Simulation summary

LiNb7O12 in P2_1/c | r²SCAN | compression modulus: 154 GPa
orthorhombic NbO(PO4) in Pnma, (001) surface | r²SCAN | surface energy γ: 0.7 J/m²
Rb2Rh4SiAs3 in P4mm | r²SCAN | ΔHf: -0.7 eV per atom
(10-10) Fe8Ga surface in R-3 | r²SCAN | surface energy γ: 2.3 J/m²
CaPbScTaO6 in R3 | r²SCAN | volume per atom: 13 Å^3/atom
CsTa16C8P4Se8 in P3m1 | r²SCAN | theoretical band gap: 0.0 eV
(001) La6Cu5Sb8 surface in P222_1 | r²SCAN | surface energy γ: 0.9 J/m²
PrPtSb in P-6m2 | r²SCAN | density: 10.15 g/cm^3 | DOS at the Fermi level: 0.432 per eV per atom
LiMg2Ni3 in P6_3/mmc, face: (0 0 1) | a learned potential, on slabs that it relaxed and DFT didn't | mean surface energy γ of the equilibrium morphology (slabs relaxed by ML force field, not by DFT): 1.41 J/m² | fractional contribution of the dominant facet family to the Wulff surface area, using MLFF-relaxed rather than DFT-relaxed slabs: 20 % | flatness of the Wulff polyhedron based on surface slabs relaxed only with a machine-learned force field: 1.05 | elongation of the equilibrium crystal shape from slabs relaxed with a machine-learned potential rather than DFT: 1 | Wulff particle sphericity Ψ (surface slabs relaxed by a machine-learning force field, not DFT): 0.98 | area fraction of {001} facets in the Wulff shape (MLIP-relaxed slabs, no DFT relaxation): 13 %
(100) KHf2S4 surface in Pnma | r²SCAN | surface energy γ: 0.4 J/m²
(101) Ag2CdGeS4 surface in I-4 | r²SCAN+rVV10 | surface energy γ: 0.5 J/m²
Li2FeO3 in C2/m | r²SCAN+U | theoretical lowest direct bandgap: 0.65 eV
Ta4Hg2GaC2 in P6_3/mmc | r²SCAN | magnetization M: 0.0 Bohr magnetons per atom
Ti6Ru6OsAl in R-3m | r²SCAN | volume per atom: 14 Å^3/atom
CsMg2(BF4)5 in P-1 | r²SCAN | modulus of rigidity: 5 GPa | E-modulus: 13 GPa
(100) ScH2Br surface in P2_1/c | r²SCAN | valence band maximum below the vacuum level: 6.6 eV
Rb8WMo8Sb6TeO48 in C2 | HSE06 | theoretical band gap: 1.7 eV
Zr2W3Si in P6_3/mmc | r²SCAN | theoretical band gap: 0.0 eV
SrMgB2O5 in Pbca | r²SCAN | ΔHf: -2.9 eV per atom
Cs6Li6Sc47In37Te96 in P-3m1 | r²SCAN+rVV10 | volume per atom: 30 Å^3/atom
ScRh3Sn2 in P6mm | r²SCAN | ΔHf: -0.6 eV per atom
KNb8O14 in P6_3/mmc | r²SCAN | magnetization M: 0.0 Bohr magnetons per atom
(10-14) Sc2CS surface in R-3m | r²SCAN | surface energy γ: 1.0 J/m²
Ca7Y8Mn8GeNb8O48 in P1 | r²SCAN | magnetization M: 0.0 Bohr magnetons per atom
BaSrC3 in Cm, temperature: 300, carriers: electrons, doping: 19 | strained cells' stresses (r²SCAN+rVV10) | longitudinal elastic constant supplied to AMSET: 92 GPa
LaB7C3N4 in P6_3/m | r²SCAN | theoretical band gap: 1.5 eV
La4Ti26N39 in P-1 | r²SCAN | volume per atom: 12 Å^3/atom
CsCl-type NiBe, interstitial hydrogen (H(i)) | r²SCAN | ΔM_tot of the cell on adding one H atom: 0.00 μ_B
CoPd2Pt2 in P2/m | r²SCAN | density: 15.12 g/cm^3 | ΔE vs. competing phases: 44 meV atom⁻¹ | cohesive energy: 4.92 eV per atom | DOS at the Fermi level: 0.79 per eV per atom
D019 Mn3Ge | r²SCAN | ΔHf: -0.1 eV per atom
NaGaSe2 in I4/mcm | r²SCAN+rVV10 | magnetization M: 0.0 Bohr magnetons per atom
(001) Sm5Ag2Sb surface in I4/mcm | r²SCAN+rVV10 | WF: 3.5 eV